Simulation summary

Within r2SCAN+U, monoclinic Na2Mn2Si2O7 (P21/c) is found to have a crystal density of 3.23 g/cm^3 and a formation energy with respect to competing phases of 3 meV per atom.

Within DFT (r2SCAN), monoclinic Ga4Ge2O8(OH)F3 (Pc) is found to have a calculated electronic band gap of 3.76 eV.

monoclinic magnesium metaborate (C2/c) was studied in DFT (r2SCAN), where its net magnetic moment μ equals 0.00 Bohr magnetons per atom.

orthorhombic YCu4Si2 (Cmmm) was studied in DFT (r2SCAN), where its average volume per atom equals 14.4 Å^3/atom.

Within r2SCAN+rVV10, rhombohedral Sc2GeSe(10-17) surface (R-3m) is found to have a specific surface energy of 1.11 J/m^2.

Within DFT (r2SCAN), trigonal Hf36RhSn18P17 (P-3m1) is found to have an average volume per atom of 20.6 Å^3/atom.

hexagonal SrYIn(11-24) surface (P63/mmc) was studied in DFT (r2SCAN), where its work function φ equals 2.96 eV.

monoclinic BaBiSb (P21/m) was studied in r2SCAN+rVV10, where its average volume per atom equals 36.3 Å^3/atom.

Within DFT (r2SCAN), monoclinic BaMn3O6 (C2/m) is found to have a shear elastic modulus of 74 GPa and an E of 188 GPa.

Within RPBE, hexagonal SmMn6Sn6(11-20) surface (P6/mmm) is found to have a work function φ of 3.79 eV.

Within DFT (r2SCAN), orthorhombic TaWB(131) surface (Cmcm) is found to have a work function φ of 3.92 eV.

orthorhombic RhSn11O24 (Pmmm) was studied in DFT (r2SCAN), where its shear elastic modulus equals 95 GPa and its E equals 247 GPa.